Calculated properties

When TlLi3Te3 in Pm-3m, No. 221 (-0.5% biaxial strain parallel to (111)) is calculated with GGA-PBEsol, the DOS near EF (about ±0.2 eV) is 0.440 states/eV per atom. When VNaKF6 in F-43m, No. 216 is calculated with GGA-PBE, the DOS near EF (about ±0.2 eV) is 0.821 states/eV per atom, the degree of spin polarisation around EF is 100 % and the maximum spin magnetic moment on a single atom is 0.961 Bohr magnetons.